We ran SevenNet-0 (machine-learned potential) on the (001) surface of V2Pd5 in C2/c (10.5 Å film) and found that its specific surface energy is 1.75 J/m².
When the (11-20) face of ordered Zr₀.₅Ti₀.₅B₂ in P6/mmm (4.6 Å slab) is calculated with DFT (PBEsol), the specific surface energy is 3.89 J/m².
When the (10-10) face of Be₃ZnCd₂Se₃Te₃ in P31m (12.2 Å slab) is calculated with revTPSS (remark: doubtful: it includes the strain energy of another functional's geometry), the specific surface energy is 0.26 J/m².
We ran SevenNet-0 (machine-learned potential) on the (1 1 0) face of InAl₅ in P4/mmm (4.2 Å slab) and found that its specific surface energy is 0.68 J/m².